Computed values

- Fe6SbSi [P4/mmm]: DFT-r2SCAN (remark: doubtful: it relaxed to a cell whose proportions differ from the given one's by over 8%) transverse speed of sound in a polycrystal 2.118 km/s, elastic Debye temperature 305.5 K
- SnIn2Te3S2 [P1]: DFT-r2SCAN transverse speed of sound in a polycrystal 1.396 km/s, elastic Debye temperature 138.0 K
- ordered Zn0.75Cd0.25S0.5Se0.5 [Cm]: Stillinger-Weber (force field) transverse speed of sound in a polycrystal 2.676 km/s, elastic Debye temperature 314.7 K
- Tl6AsPO8 [P3]: MACE-MPA-0 (machine-learned potential) transverse speed of sound in a polycrystal 0.906 km/s, elastic Debye temperature 104.3 K
- AuAgRu4Y6 [I4/mmm]: DFT-HSE06 transverse speed of sound in a polycrystal 2.350 km/s, elastic Debye temperature 284.3 K
- Zn3Mg3S2Te4 [P1]: DFT-PBEsol transverse speed of sound in a polycrystal 2.047 km/s, elastic Debye temperature 228.1 K
- Al3Ir3Zr2HfMg3 [Imm2]: PBE0 transverse speed of sound in a polycrystal 2.824 km/s, elastic Debye temperature 369.8 K
- Pt4Sc3YSb4 [P-43m]: DFT (LDA) transverse speed of sound in a polycrystal 2.466 km/s, elastic Debye temperature 297.6 K